Calculated properties

With r2SCAN, we obtain for Ba2SeTe in P4/mmm a calculated max. energy gap near E_F of 2.126 eV and a calculated energy gap between occupied and unoccupied states of 2.126 eV.
Calculations on Fr2MgH4 in I4/mmm with PBE0 yield a calculated max. energy gap near E_F of 4.422 eV and a calculated energy gap between occupied and unoccupied states of 4.422 eV.
Calculations on InNbO4 in P2/c with r²SCAN+rVV10 yield a calculated max. energy gap near E_F of 3.794 eV and a calculated energy gap between occupied and unoccupied states of 3.794 eV.
Calculations on Cu-site Zn in Sr2Cu2SSeF2 in P4mm (1 in every 8 substituted) with HSE06 yield a calculated max. energy gap near E_F of 2.040 eV and a calculated energy gap between occupied and unoccupied states of 0.000 eV.